Sr5Sn2Bi (space group I4/mcm); r2SCAN meta-GGA; mean Bader basin volume (Sr) 24.4 Å³; mean Bader basin volume (Sn) 52.2 Å³; mean Bader basin volume (Bi) 67.0 Å³
I7In3Te (space group No. 156); r2SCAN+rVV10; mean Bader basin volume (In) 18.3 Å³; mean Bader basin volume (Te) 40.7 Å³; mean Bader basin volume (I) 45.2 Å³
Sc5SbTe5 (space group C2/m); r2SCAN+rVV10; mean Bader basin volume (Sc) 12.1 Å³; mean Bader basin volume (Sb) 38.0 Å³; mean Bader basin volume (Te) 39.7 Å³
CoO4Sr2 (space group No. 12); r2SCAN+U; mean Bader basin volume (Sr) 16.1 Å³; mean Bader basin volume (Co) 6.8 Å³; mean Bader basin volume (O) 13.2 Å³
As2Ni7Pd2 (space group No. 2); r2SCAN meta-GGA; mean Bader basin volume (Ni) 10.9 Å³; mean Bader basin volume (Pd) 15.3 Å³; mean Bader basin volume (As) 13.8 Å³
Ag8AuPt2 (space group No. 12); r2SCAN meta-GGA; mean Bader basin volume (Pt) 18.8 Å³; mean Bader basin volume (Ag) 16.0 Å³; mean Bader basin volume (Au) 19.6 Å³
O7Tm2V2 pyrochlore; r2SCAN+U; mean Bader basin volume (Tm) 11.8 Å³; mean Bader basin volume (V) 6.9 Å³; mean Bader basin volume (O) 12.0 Å³
Al2La3NiO9 (space group No. 164); r2SCAN+U; mean Bader basin volume (La) 16.8 Å³; mean Bader basin volume (Ni) 7.0 Å³; mean Bader basin volume (Al) 3.0 Å³; mean Bader basin volume (O) 11.3 Å³
C2H3Cl3GaN (space group Pnma); r2SCAN+rVV10; mean Bader basin volume (Ga) 10.7 Å³; mean Bader basin volume (C) 9.9 Å³; mean Bader basin volume (N) 21.2 Å³; mean Bader basin volume (H) 5.9 Å³; mean Bader basin volume (Cl) 35.5 Å³
Al16La2Pt9 (space group No. 71); r2SCAN meta-GGA; mean Bader basin volume (La) 21.4 Å³; mean Bader basin volume (Pt) 33.7 Å³; mean Bader basin volume (Al) 7.0 Å³
MoRuTi3 (space group No. 63); r2SCAN meta-GGA; mean Bader basin volume (Ti) 11.3 Å³; mean Bader basin volume (Mo) 21.2 Å³; mean Bader basin volume (Ru) 22.9 Å³
La2Ni12P5 (space group No. 11); r2SCAN meta-GGA; mean Bader basin volume (La) 19.5 Å³; mean Bader basin volume (Ni) 11.4 Å³; mean Bader basin volume (P) 14.6 Å³